formula & space group & method & formation energy [eV atom⁻¹] \\
\hline
ordered Zn$_{0.5}$Mg$_{0.5}$Se & No. 26 & HSE06 & -1.13 \\